amorphous In-Zn-O with In:Zn = 2:1, Zn atom (bonded to 4 O; 2.97 Å from the defect) at an O vacancy holding two H (charge 0; as two H on metals; the missing O was bonded to 1 In and 2 Zn; nearest metals Zn at 2.0 Å, In at 2.1 Å, Zn at 2.3 Å, In at 3.4 Å and In at 3.4 Å) | r2SCAN meta-GGA (remark: such values missed their lab check; a learned potential made the glass) | C_Q(⁶⁷Zn) 21.8 MHz | electric field gradient asymmetry parameter 0.81
a-InGaZnO (In:Ga:Zn = 1:1:4), O atom (of a hydroxyl; neighbours Zn at 1.97 Å (which has 5 O), Zn at 2.07 Å (5 O), Zn at 2.09 Å (5 O); H at 0.970 Å; 0.97 Å from the defect) at interstitial H (charge +1; as a hydroxyl; nearest metals Zn at 2.4 Å, Zn at 2.4 Å, Zn at 2.5 Å, Zn at 2.7 Å and In at 2.7 Å) | HSE06 ΔSCF on r2SCAN geometries (remark: a learned potential made the glass; without the cell's charged background, about 0.2 eV higher per unit of positive charge) | EB(O 1s) − ⟨EB(O 1s, defect-free film)⟩ 1.06 eV
a shorted capacitor of wurtzite AlN (0001) between Ti-ended TiN(111) electrodes, 8 cation planes thick, rock-salt TiN strained to fit the film, abrupt single-domain model, with 2/3 N added for each outermost cation at its top interface, polarized away from the top interface | PBEsol on r2SCAN+rVV10 geometries (remark: not checked against measurements; an electrode reconstructed; includes any change in the interface's reconstruction) | formation energy with respect to the stoichiometric interface and N2 at 0 K, without corrections 0.15 eV per N added
α-Al2O3, C_O–Ca_Al, charge -1, spin 1, about C1 symmetry, nucleus: Al with 5 O at 1.86 to 2.01 Å and 1 C at 1.94 Å, 1.94 Å from the atom with the most spin | HSE06 hybrid DFT (remark: the isotropic part lacks core polarization) | ²⁷Al principal hyperfine constant Aii (smallest in magnitude) 21.6 MHz | principal ²⁷Al hyperfine coupling of second-largest magnitude 23.0 MHz | principal ²⁷Al hyperfine coupling of largest magnitude 37.9 MHz
the aqueous cleavage of the Al-O bond of Al(OH)2(H2O)-OSi(OH)3 (a cluster model of a silicate of Al) by H2O2 (keeping its O-O bond), 3 further explicit waters, etchant at 1 mol/L, a path on which the metal first binds the new group | ωB97M-V/C-PCM//B3LYP-D4 (remark: this method missed its lab check; includes the metal's uptake of water; the metal may hold too few waters; forms with a further bridge, which can be much lower, were left out) | Gibbs free energy of TS3 (H transfer) relative to the separated reactants at 25 °C 35.0 kJ mol⁻¹
amorphous Ga-Zn-O with Ga:Zn = 1:5, O atom (of a hydroxyl; neighbours Zn at 1.92 Å (which has 4 O), Zn at 2.07 Å (4 O), Zn at 2.09 Å (4 O); H at 0.997 Å; 1.0 Å from the defect) at interstitial H (charge +1; as a hydroxyl; nearest metals Zn at 2.3 Å, Zn at 2.4 Å, Zn at 2.5 Å, Zn at 2.7 Å and Zn at 3.0 Å) | LAK with a full core hole on r2SCAN geometries (remark: such values missed their lab check; a learned potential made the glass) | change in oxygen K-edge X-ray absorption onset energy from that of the same atom without the defect 2.04 eV | O K-edge absorption centroid shift relative to the same atom without the defect 1.29 eV
HfN [Fm-3m], Br trapped at a vacancy of Hf, Br next to 6 N and 4 Hf, including the vacancy's formation, Br taken from HBr with release of H2, removed Hf referred to the pure element | PBEsol on rescaled r2SCAN geometries (remark: not checked against measurements) | E_sol (no ZPE) 7.42 eV | dissolution energy with r2SCAN zero-point correction 7.43 eV
amorphous In-Ga-O with In:Ga = 1:2, In atom (bonded to 5 O; to 6 O without the defect; 3.21 Å from the defect) at an O vacancy (charge +2; the missing O was bonded to 3 Ga; nearest metals Ga at 2.1 Å, Ga at 2.4 Å, Ga at 2.5 Å, In at 3.2 Å and Ga at 3.3 Å) | r2SCAN meta-GGA (remark: not checked against measurements; a learned potential made the glass; without the cell's charged background, about 0.2 eV higher per unit of positive charge; with the core hole its sign may differ) | initial-state In 1s core-level binding energy shift relative to the In average in the defect-free film 0.08 eV | defect-induced initial-state shift in the In 1s binding energy of the same atom 0.29 eV
stepped W(110) surface with a single Pt adatom at a close-packed step | r2SCAN+rVV10 (remark: this method missed its lab check on barriers; a lower route may have been missed; the slab's magnetism may be an artefact) | activation energy for hopping down over the step edge, starting at the upper edge 0.636 eV
gas-phase protonolysis of the In–Cp bond in CpIn by CH3CH2OH, giving In(CH3CH2O) + CpH | ωB97X-D3(BJ) | first reactant's reacting In–C bond length 2.59 Å | Mayer bond order (MBO) of the reactive In–C bond in the first reactant 1.35 | Hirshfeld partial charge on the In atom of the first reactant 0.23 e | reacting H-O bond distance in reactant 2 0.96 Å | Mayer's bond order for the reacting hydrogen-oxygen bond in the second-listed reactant 0.98
a-InGaZnO (In:Ga:Zn = 3:1:1), In atom (bonded to 5 O at 2.09 to 2.23 Å), defect-free, quenched sample 5 | r2SCAN meta-GGA (remark: such values missed their lab check, which had only other elements; a learned potential made the glass) | indium-115 quadrupolar coupling C_Q -213 MHz | electric field gradient asymmetry parameter 0.61
α-cristobalite SiO2(101) slab bearing 4.9 single silanols (≡Si-OH) per square nanometer of surface, band of the bend of OH bonded to C and Hf (the lower in wavenumber of 2 such; one mode per cell) at the reacting site after the step O-HfCl3* + glycol → O-HfCl2(OCH2CH2OH)* + HCl (earlier: HfCl4 binds at O-H and loses Cl as HCl), 1.6 nm² cell | r2SCAN+rVV10 (remark: not checked against measurements; the product may have lower forms; less sure, as it couples to atoms that were held) | infrared intensity I⊥ (per cell, field perpendicular to the surface plane) 0.3 km/mol
2H-MoS2 [P6_3/mmc], Gd_Mo | DD-RSH-CAM (remark: this method missed its lab check) | lowest stable charge state -2 e
heavily Y-doped ZnO (P6₃mc) at a doping level of 5.9×10²⁰ cm⁻³ (1.39% of Zn replaced), periodic array of neutral dopants, at the undoped r2SCAN lattice, no spin-orbit coupling | r2SCAN meta-GGA (remark: not checked against measurements) | EF − EC (rigid-band approximation, undoped host at the same electron concentration) 0.869 eV | rigid-band DOS at EF of the host at the same n-type carrier concentration 1.4e+21 per eV per cm³
rutile O2Ti, Mg_Ti–V_O, charge -1, spin 1/2, about C1 symmetry, nucleus: Mg with 5 O at 1.95 to 2.04 Å, part of the defect, 3.38 Å from the atom with the most spin | r2SCAN on HSE06 geometries | ²⁵Mg quadrupolar coupling constant CQ 11.1 MHz | Voronoi atomic spin population ρ 0.000 electrons
H2 adsorbed on the mixed aluminum/iridium-terminated (110) face of IrAl already carrying 3.9 aluminum adatoms per square nanometer, 1.02 nm² cell | rev-vdW-DF2 (remark: this method missed its lab check on clean surfaces) | adsorption energy (negative values indicate binding) -0.06 eV